When a free-standing 0.68 nm thick (11-20) film of Ru (P63/mmc) (5 atomic layers, with 5 N atoms/nm² adsorbed in an ordered layer on the top face, 300 K, current along [1-100]) is calculated with RPBE on rescaled r2SCAN geometries (remark: not checked against measurements; functionals differ widely on its moments), the G_ball/W (ΔE_F = -0.2 eV) is 6.31 G₀/nm, the G_ball/W (ΔE_F = -0.1 eV) is 6.08 G₀/nm, the G_ball/W (ΔE_F = +0.1 eV) is 6.30 G₀/nm and the G_ball/W (ΔE_F = +0.2 eV) is 6.49 G₀/nm.